DFT results

With DFT (PBEsol), we obtain for the band of the symmetric Si-N stretch of N bonded to Hf and two Si (one mode per cell) at the reacting site after the step N-HfCl(NH2)2* + NH3 → N-Hf(NH2)3* + HCl (earlier: HfCl4 binds at N-H and loses Cl as HCl, then NH3 replaces the grafted group's Cl with NH2, releasing HCl (twice)) on (0001) surface of β-Si3N4 bearing 6.0 NH2 and 6.0 NH per square nanometer (1.5 nm² surface cell) (remark: not checked against measurements; the product may have lower forms; less sure, as it couples to atoms that were held) an IIR per cell (E ⊥ surface) of 61 km/mol.
With DFT (PBEsol), we obtain for the band of the bend of OH bonded to three La (the highest in wavenumber of 3 such; one mode per cell) at the reacting site before the step O-HfCl3* + H2O → O-HfCl2(OH)* + HCl (earlier: HfCl4 binds at O-H and loses Cl as HCl) on hydroxylated hexagonal La2O3(0001) surface with 10.0 OH/nm² (1.2 nm² surface cell) (remark: not checked against measurements; one of several forms of this termination) an IIR per cell (E ⊥ surface) of 0.2 km/mol.
Calculations on the band of the antisymmetric Si-O stretch of O bonded to Ga and Si (mixed with the Ga-O stretch of O bonded to Ga and Si; one mode per cell) at the reacting site after the step O-H* + O-SiH3* → (O)2SiH2* + H2 (earlier: SiH3(NiPr2) binds at O-H and loses NiPr2 as HNiPr2) on amorphous InGaZnO4 with 6.9 OH/nm² (1.2 nm² surface cell) with DFT (PBEsol) (remark: not checked against measurements; one small patch, and a learned potential made the glass; the product may have lower forms) yield an IIR per cell (E ⊥ surface) of 0.9 km/mol.
With DFT (PBEsol), we obtain for the band of the O-H stretch of OH bonded to Hf (the highest in wavenumber of 3 such; one mode per cell) at the reacting site after the step O-Hf(NEtMe)(OH)2* + H2O → O-Hf(OH)3* + HNEtMe (earlier: Hf(NEtMe)4 binds at O-H and loses NEtMe as HNEtMe, then H2O replaces the grafted group's NEtMe with OH, releasing HNEtMe (twice)) on α-cristobalite SiO2(101) with 4.9 single silanols per nm² (1.6 nm² cell) (remark: not checked against measurements; the product may have lower forms; rough, from few k-points) an IIR per cell (in-plane, x + y) of 77 km/mol.
With rev-vdW-DF2, we obtain for the band of the C-H stretch of CH3 bonded to two Rh (the lower in wavenumber of 2 such; one mode per cell) at the reacting site after the step OMe* → O* + CH3* (earlier: OMe is adsorbed alone) on clean (111) surface of rhodium (1.0 nm² surface cell) (remark: not checked against measurements; the product may have lower forms) an IIR per cell (E ⊥ surface) of 1.7 km/mol.
With DFT (PBEsol), we obtain for the band of the C-O stretch of CO bonded to Ru (mixed with the C-O stretch of CO bonded to W; one mode per cell) at the reacting site after the step W(CO)6 → W(CO)5* + CO* on clean (0001) surface of ruthenium (1.0 nm² surface cell) (remark: not checked against measurements; the product may have lower forms) an IIR per cell (E ⊥ surface) of 11 km/mol.
With r2SCAN+rVV10, we obtain for the band of the in-plane vibration of H bonded to three Mo (mixed with the up-and-down vibration of H bonded to three Mo; 4 modes per cell) at the reacting site after the step H2 → H* + H* (H2 dissociates at a bond to H) on bare Mo(110) (1.1 nm² cell) (remark: not checked against measurements; the product may have lower forms) an IIR per cell (E ⊥ surface) of 0.8 km/mol.
Calculations on the band of the rock of CH3 bonded to Al (mixed with the antisymmetric Al-O stretch of O bonded to three Al; bend of OH bonded to two Al; the highest in wavenumber of 3 such; one mode per cell) at the reacting site after the step O-SiMe3* + Al2Me6 → O-Al2Me5* + SiMe4 (earlier: SiMe3(NMe2) binds at O-H and loses NMe2 as HNMe2) on α-Al2O3(0001) (hydroxylated, bridging OH: 15.3 nm⁻²) (1.4 nm² surface cell) with rev-vdW-DF2 (remark: not checked against measurements; the product may have lower forms) yield an IIR per cell (E ⊥ surface) of 64 km/mol.
Calculations on the band of the wag of CH2 bonded to C and N (mixed with the umbrella of CH3 bonded to C; 5 modes per cell) at the reacting site after the step Si-H* + Hf(NEt2)4 → Si-Hf(NEt2)3* + HNEt2 on H-saturated Si(100)-2×1 (two H per dimer, one on each Si) (1.2 nm² surface cell) with DFT (PBEsol) (remark: not checked against measurements; the product may have lower forms; rough, from few k-points) yield an IIR per cell (in-plane, x + y) of 120 km/mol.
With rev-vdW-DF2, we obtain for the band of the torsion of CH3 bonded to N (mixed with the skeletal bend at N bonded to two C and In; skeletal bend at In bonded to N and three P; one mode per cell) at the reacting site after the step SiMe3(NMe2) → SiMe3* + NMe2* on bare InP(110) (1.5 nm² cell) (remark: not checked against measurements; the product may have lower forms) an IIR per cell (E ⊥ surface) of 2.2 km/mol.
Calculations on the band of the symmetric N-H stretch of weakly hydrogen-bonded NH2 bonded to Ga and Hf (one mode per cell) at the reacting site after the step N-H* + HfCl4 → N-HfCl3* + HCl on GaN(10-10) passivated with one NH2 group on every outermost Ga and one H atom on every outermost N (1.0 nm² surface cell) with r2SCAN+rVV10 (remark: not checked against measurements; the product may have lower forms) yield an IIR per cell (E ⊥ surface) of 1.3 km/mol.
Calculations on the band of the in-plane vibration of H bonded to three Cu (2 modes per cell) at the reacting site after the step EtSH → SEt* + H* (EtSH dissociates at a bond to H) on clean (111) surface of copper (0.9 nm² surface cell) with DFT (PBEsol) (remark: not checked against measurements; the product may have lower forms) yield an IIR per cell (E ⊥ surface) of 0.1 km/mol.
Calculations on the band of the bend of OH bonded to two Zr (mixed with the antisymmetric Zr-O stretch of OH bonded to two Zr; the 3rd highest in wavenumber of 4 such; 4 modes per cell) on hydroxylated m-ZrO2(001) (7.5 μ-OH per nm²) (1.1 nm² surface cell) with r2SCAN+rVV10 (remark: not checked against measurements; less sure, as it couples to atoms that were held) yield an IIR per cell (E ⊥ surface) of 120 km/mol.
Calculations on the band of the Co-Mo stretch of Mo bonded to two Cl, four Co and O (mixed with the motion of the slab's own bonds; symmetric Co-O stretch of O bonded to two Co and Mo; one mode per cell) at the reacting site after the step MoO2Cl2 → MoOCl2* + O* on bare Co(0001) (0.8 nm² cell) with r2SCAN+rVV10 (remark: not checked against measurements; the product may have lower forms; less sure, as it couples to atoms that were held) yield an IIR per cell (E ⊥ surface) of 0.0 km/mol.
With DFT (PBEsol), we obtain for the band of the C-H stretch of CH3 bonded to N (the 2nd highest in wavenumber of 6 such; 2 modes per cell) at the reacting site after the step Hf(NMe2)4 → Hf(NMe2)3* + NMe2* on bare AlN(10-10) (0.9 nm² cell) (remark: not checked against measurements; the product may have lower forms) an IIR per cell (E ⊥ surface) of 0.5 km/mol.
Calculations on the band of the antisymmetric Ir-O stretch of O bonded to three Ir (2 modes per cell) at the reacting site after the step RuO4 → RuO3* + O* on bare Ir(111) (1.0 nm² cell) with r2SCAN+rVV10 (remark: not checked against measurements; the product may have lower forms) yield an IIR per cell (E ⊥ surface) of 0.0 km/mol.
With r2SCAN+rVV10, we obtain for the band of the bend of GeH bonded to three Ge (2 modes per cell) at the reacting site before the step GeH3(g) + H* → GeH4(g) (at a surface Ge atom) on (111) surface of germanium covered by hydrogen atoms (1.2 nm² surface cell) (remark: not checked against measurements) an IIR per cell (E ⊥ surface) of 0.0 km/mol.
Calculations on the band of the O-H stretch of OH bonded to two Hf (the higher in wavenumber of 2 such; one mode per cell) at the reacting site after the step O-H* + O-MoO2Cl* → (O)2MoO2* + HCl (earlier: MoO2Cl2 binds at O-H and loses Cl as HCl) on hydroxylated m-HfO2(001) (7.6 μ-OH per nm²) (1.1 nm² surface cell) with rev-vdW-DF2 (remark: not checked against measurements; the product may have lower forms) yield an IIR per cell (E ⊥ surface) of 14 km/mol.